pristine Pt(111), surface Pt atom (bonded to 9 Pt, and to C of the adsorbate; 0.1 Å above the adsorbate-free surface's top heavy atom) beside intact adsorbed hexafluoroacetylacetone (enol), coverage 0.94 per nm²
functional: r²SCAN ΔSCF on r²SCAN+rVV10 geometries
remark: its lab check passed, but had no case like this
binding energy of the Pt 4f7/2 photoemission line (zero at the Fermi level, calibrated using one measured line): 71.43 eV
EB(Pt 4f7/2) − EB(substrate Pt 4f7/2): 0.37 eV
initial-state contribution to the substrate-referenced platinum 4f7/2 binding-energy shift: -0.06 eV
final-state (screening) contribution to the Pt 4f7/2 binding energy shift from the substrate line: 0.43 eV